crystal; space group; case; method; remark; result; measured
AlZrMg2B8; P2/m, #10; -; DFT (r2SCAN); -; net magnetic moment 0.00 μB per atom; -
Al4MgTe7(01-1) slab; P1, #1; -; DFT (r2SCAN); may be polar; surface energy 0.40 J/m²; -
Al2HgBa3O5Te; P213, #198; temperature: 300; DFT (r2SCAN); -; lattice thermal conductivity along c at 300 K by the Boltzmann equation in r2SCAN 1.16 W/(m K); -
Pb3GeO4; I-43m, #217; -; DFT (r2SCAN); -; formation energy -1.01 eV per atom; -
Zr6S; F222; (011) surface; DFT (r2SCAN); -; surface energy 1.60 J/m²; -
Be3Cu12Si4; I-43d, #220; start: r²SCAN; G0W0 from r2SCAN; -; "lifetime of electrons at 2 eV by G0W0 19.3 fs; inelastic mean free path of electrons at 2 eV by G0W0 9.6 nm; lifetime of holes at 2 eV by G0W0 18.0 fs; inelastic mean free path of holes at 2 eV by G0W0 4.5 nm; inelastic mean free path of electrons at 5 eV by G0W0 1.6 nm"; -
MgNiSc3N4; Cmcm; -; r2SCAN, with independent particles; -; "film's extinction coefficient k at 193 nm 1.33; film's refractive index n at 193 nm 2.18"; -
Pt3Zr3Hf2; P63/mcm, #193; -; DFT (r2SCAN); -; volume 19.7 Å³ per atom; -
double perovskite MnNiTl2O6; -; start: HSE06; spin-polarised G0W0 from HSE06; -; margin from the conduction edge up to the lowest empty d level by G0W0 from HSE06 1.23 eV; -
Cu3AuH; Pm-3m; -; DFT (r2SCAN); -; "root-mean-square Fermi velocity 9.13 10⁵ m/s; plasma frequency along a 6.83 eV; plasma frequency along b 6.83 eV; plasma frequency along c 6.83 eV"; -
GeS2; P42/nmc, #137; -; HSE06 with spin-orbit coupling; -; computed band gap 2.26 eV; GeS2 (phase not stated): band gap 3.4 eV
Sc2Ti2ReIn; P4/mmm; -; DFT (PBEsol); -; volume 18.7 Å³ per atom; -